Task: estimate the PBEsol result for LuCu4In [F-43m] (+3.6% biaxial strain in the (001) plane) (remark: without LO-TO splitting).
Answer: top optical phonon 267 cm⁻¹

Task: estimate the HSE06+D3(BJ) result for SbS2 [C2] (on the lattice of AsS2).
Answer: calculated band gap 1.1 eV

Task: estimate the PBEsol result for BeZn3SeTeS2 [Pmm2].
Answer: lowest optical phonon at the zone centre (negative if imaginary) 57.01 cm⁻¹

Q: What does r2SCAN give for gamma-TeO2 [P212121, #19] (sheared by +1.5% between the [010] and [001] axes)?
A: The energy relative to the unstrained cell is 0.518 meV/atom and the shear stress is 0.695 GPa.

Task: estimate the MACE-MPA-0 (machine-learned potential) result for Gd3ZrO [P-4m2, #115] (-4.5% [001] uniaxial strain).
Answer: volume 23 Å³ per atom

Task: estimate the PBEsol result for Zr6CuP2 [P-62m, #189].
Answer: elastic constant C33 205.3 GPa, elastic constant C44 81.57 GPa, Poisson's ratio (Hill average) 0.288, longitudinal speed of sound in a polycrystal 5.777 km/s, transverse speed of sound in a polycrystal 3.151 km/s and elastic Debye temperature 397.1 K

Task: estimate the optB86b-vdW result for Ta3Pt [Pm-3n].
Answer: volume 17 Å³ per atom

Q: What does PBEsol give for SrZn2SnGe [I4mm, #107]?
A: The resistivity times mean free path, ρλ (along c) is 32.25 10⁻¹⁶ Ω m².

Task: estimate the HSEsol result for Sc2ZnAl [P4/mmm].
Answer: calculated band gap 0.0 eV

Q: What does r2SCAN give for ordered K1.5Rb0.5AgBi [Pm, #6]?
A: The mean electronic relative permittivity is 7.288 and the long-wavelength refractive index (mean over directions) is 2.700.

Task: estimate the DD-RSH-CAM result for InAl2P3 [I-4m2] (at 6 GPa).
Answer: calculated band gap 2.2 eV

Task: estimate the HSE06 result for Ba4PtP [P2/m, #10] (biaxially strained by +1% in the (010) plane).
Answer: volume 50 Å³ per atom

Q: What does EAM (force field) give for PtAu5 [C2/m, #12] (P = 4 GPa)?
A: The lowest optical phonon at the zone centre (negative if imaginary) is 44.98 cm⁻¹.

Task: estimate the r2SCAN result for NaLiTeO4 [I-4] (+1.6% uniaxial strain along [110]).
Answer: energy relative to the unstrained cell 0.273 meV/atom and uniaxial stress, positive in tension 0.347 GPa

Task: estimate the AM05 result for Ta2W3Ru4 [P-3m1, #164].
Answer: volume 15 Å³ per atom

Q: What does r2SCAN give for ordered CdSe0.25Te0.75 [Amm2, #38]?
A: The energy of formation is -0.6 eV per atom.

Q: What does HSE06 give for RhAl7 [P4/mmm, #123]?
A: The density of states within about 0.2 eV of the Fermi level is 0.292 states/eV per atom.

Task: estimate the SG4 result for ordered MgS0.8Se0.2 [I4/mmm, #139].
Answer: hole mass (harmonic mean over directions) 0.456 m_e

Task: estimate the r2SCAN result for Hf2GeN [P63/mmc] (+2.4% biaxial strain in the (0001) plane).
Answer: lattice constant a 3.322 Å, lattice constant c 13.00 Å, density 11.85 g/cm³, mean distance to the nearest neighbour 2.403 Å, shortest distance from Hf to its first shell of neighbours 2.273 Å and longest distance from Hf to its first shell of neighbours 2.273 Å

Q: What does evGW@r2SCAN give for In2GaAl3Sb6 [C222, #21]?
A: The calculated band gap is 1.3 eV.

Q: What does PBEsol give for LiIn4F5 [I4/m]?
A: The elastic Debye temperature is 207.9 K.

Task: estimate the AK13 result for Mg3ZnTe4 [I-42m].
Answer: calculated band gap 3.5 eV

Q: What does SevenNet-0 (machine-learned potential) give for Ge7C [Pmm2] (remark: doubtful: it relaxed to a cell whose proportions differ from the given one's by over 8%)?
A: The bulk modulus is 57 GPa.

Task: estimate the HSE06 result for ordered Fe2Sb0.25As0.5P0.25 [Imm2, #44] (remark: doubtful: the cell isn't fully relaxed).
Answer: net moment 2.2 μB per atom